crystal & case & theory & remark & O K-edge NEXAFS peak position (5th of 5) [eV] \\
\hline
amorphous In-Ga-Zn oxide (In:Ga:Zn = 1:4:1) & O atom (neighbours Ga at 1.91 Å (which has 5 O), Ga at 2.02 Å (4 O), In at 2.32 Å (6 O), In at 2.35 Å (6 O); 1.75 Å from the defect) at an O vacancy (charge +2; the missing O was bonded to 3 Ga; nearest metals Ga at 1.6 Å, Ga at 2.3 Å, Ga at 3.0 Å, Ga at 3.2 Å and Ga at 3.3 Å), 1 eV broadening, energy scale calibrated to ZnO's measured peak & r2SCAN with a full core hole & such values missed their lab check; a learned potential made the glass; includes a lasting rearrangement of the glass & 545.4 \\